{"compound": "CdTaAsO6", "space_group": "P312", "method": "r2SCAN+rVV10", "hole effective mass in the heaviest direction [m_e]": 3.38, "VB1–VB2 splitting at the VBM [eV]": 0.33, "minimum energy separation to the next conduction band for states near the CBM [eV]": 2.16, "minimum splitting between the top two valence bands near the VBM [eV]": 0.23}
{"compound": "SrNi2Ge2", "space_group": "I4/mmm", "system": "(103) surface, no spin", "method": "r²SCAN", "electron work function [eV]": 3.52}
{"compound": "UPt3", "space_group": "Pm-3m", "experiment": "UPt3 (hexagonal, P63/mmc): density 19.4 g/cm³", "method": "r²SCAN", "density ρ [g/cm3]": 19.10, "decomposition energy (negative if stable) [meV per atom]": 11, "cohesive energy [eV per atom]": 6.50, "DOS at EF [per eV per atom]": 1.03}
{"compound": "NbO2Br", "space_group": "Ama2", "system": "(010) face", "method": "HSE06, with the vacuum from r2SCAN", "ionization potential from the HSE06 hybrid functional [eV]": 7.94, "electron affinity χ calculated with HSE06 [eV]": 5.18}
{"compound": "LaYNi3", "space_group": "Aem2", "system": "H(i) center", "method": "r²SCAN", "binding energy (BE) of one additional H atom [eV]": 0.48, "lattice volume expansion due to a single hydrogen interstitial [Å3]": 2.2, "difference in total cell magnetic moment (with minus without one interstitial H atom) [μ_B]": 0.00}
{"compound": "Sc3Si5 contact to 3 × 10²⁰ cm⁻³ doped Si with 1/3 monolayer of Al in atomic plane 1", "method": "PBE", "ideal work of adhesion [J/m2]": 2.60}
{"compound": "In3BrCl2", "space_group": "Cm", "method": "HSE06", "theoretical electronic band gap [eV]": 2.22}
{"compound": "La2OsRhGe2", "space_group": "P-4m2", "method": "r²SCAN", "volume [Å^3/atom]": 22.1}
{"compound": "Rb2ZnSnTe4", "space_group": "I-42m", "method": "HSE06", "theoretical electronic band gap [eV]": 1.44}
{"compound": "CsYSe2", "space_group": "P6_3/mmc", "method": "r²SCAN", "density ρ [g/cm3]": 4.85, "decomposition energy (negative if stable) [meV per atom]": -81, "cohesive energy [eV per atom]": 4.50}
{"compound": "boron-doped silicon grown at 900 °C with a dopant concentration of 10^20.63 cm⁻³", "method": "Our DFT code (r2SCAN)", "remark": "in holes, at the solubility limit", "base-10 logarithm of the doping limit per cm³": 19.62}
{"compound": "orthorhombic GeS", "experiment": "density 4.24 g/cm³ (orthorhombic)", "method": "r2SCAN+D4", "density ρ [g/cm3]": 4.09, "decomposition energy (negative if stable) [meV per atom]": 16}
{"compound": "La3SbAs2", "space_group": "P4/nmm", "method": "r2SCAN+rVV10", "density ρ [g/cm3]": 6.10, "decomposition energy (negative if stable) [meV per atom]": 27, "cohesive energy [eV per atom]": 5.30, "DOS at EF [per eV per atom]": 0.07}
{"compound": "NaLi2Sb", "space_group": "Fm-3m", "method": "r2SCAN+rVV10", "volume [Å^3/atom]": 19.5}
{"compound": "B2SeS", "space_group": "P2/m", "method": "r2SCAN+D4", "density ρ [g/cm3]": 3.66, "decomposition energy (negative if stable) [meV per atom]": 13}
{"compound": "LaTi3PbBi3", "space_group": "Fmmm", "method": "r²SCAN", "theoretical electronic band gap [eV]": 0.00}
{"compound": "Ge, doped with 10^20.12 cm⁻³ Ga, grown at 600 °C", "method": "HSE (25% exact exchange in Si, 33% in Ge) defect energies in mass action", "remark": "an upper limit", "log10 of the compensating charge density in e/cm³": 12}
{"compound": "Mo3Be", "space_group": "Pm-3n", "system": "(211) surface", "method": "r²SCAN", "surface energy σ [J/m2]": 2.90}
{"compound": "Ga-doped (10^19.4 cm⁻³) SiGe with x_Ge = 37% and a growth temperature of 750 °C", "method": "Our DFT code (r2SCAN)", "remark": "an upper limit", "log10 of the compensating charge density in e/cm³": 12}
{"compound": "BaIr2Sn2", "space_group": "I4/mmm", "system": "(001) face", "method": "r²SCAN", "surface energy σ [J/m2]": 0.71}
{"compound": "Na2NiO2", "space_group": "Immm", "method": "r²SCAN", "density ρ [g/cm3]": 3.74, "decomposition energy (negative if stable) [meV per atom]": 6, "cohesive energy [eV per atom]": 3.88}
{"compound": "threefold vacancy beside Nb and Sc in ZrO2 at Δμ(O) = −4 eV", "method": "VASP (PBEsol, Makov-Payne)", "first-electron thermal trap depth below the CBM [eV]": 1.11, "structural relaxation energy associated with the first electron [eV]": 0.842, "photoionization energy of the first trapped electron [eV]": 1.95, "U value of the defect [eV]": 0.290, "BE [eV]": 0.530}
{"compound": "Ca2AsCl", "space_group": "R-3m", "method": "r2SCAN+rVV10", "density ρ [g/cm3]": 3.03, "decomposition energy (negative if stable) [meV per atom]": 24, "cohesive energy [eV per atom]": 4.15}
{"compound": "KBaBiO4", "space_group": "I4mm", "method": "r2SCAN+rVV10", "ΔEf [eV per atom]": -1.90}